DFT results

crystal, symmetry, method, theoretical density [g cm⁻³], E_hull (compound itself excluded from the hull) [meV atom⁻¹], atomisation energy per atom [eV/atom], DOS at the Fermi level [per eV per atom]
Rh2Ir2Pd intermetallic, "I4/mmm, tetragonal", r²SCAN, 16.35, 42, 5.83, 1.29